With r2SCAN meta-GGA, we obtain for carbon interstitial close to the amorphous Al2O3/amorphous InGaZn4O7 interface (0.1 Å into the amorphous Al2O3 from interface 2, bonded to 2 O + 1 Zn at charge +3, bonded to 1 Ga + 1 O + 1 Zn at charge 0) (remark: one site in one model; one charge is only metastable; includes a wider rearrangement of the stack; the same calculation in HSE06 missed its lab check) a thermodynamic transition level ε(+1/0) relative to the valence band maximum of amorphous InGaZn4O7 of 1.89 eV. Calculations on N replacing O near the interface of an amorphous HfO2 layer on amorphous InGaZn4O7 (site with 1 Ga, 1 In and 2 Zn neighbors in amorphous InGaZn4O7, 6.5 Å away from interface 2) with HSE06 hybrid DFT (remark: one site in one model; a metastable level; the glass itself may hold the carrier; includes a wider rearrangement of the stack; not converged with the cell's size; an unsure charge correction; this method missed its lab check) yield a thermodynamic transition level ε(+4/+3) relative to the valence band maximum of amorphous InGaZn4O7 of 1.82 eV, a (+4/+3) charge transition level below the CBM of amorphous InGaZn4O7 of 0.66 eV, a thermodynamic transition level ε(+4/+3) relative to the valence band maximum of amorphous HfO2 of 1.85 eV, a (+4/+3) charge transition level below the CBM of amorphous HfO2 of 3.70 eV, a thermodynamic transition level ε(+3/+2) relative to the valence band maximum of amorphous InGaZn4O7 of 1.82 eV and a (+3/+2) charge transition level below the CBM of amorphous InGaZn4O7 of 0.65 eV.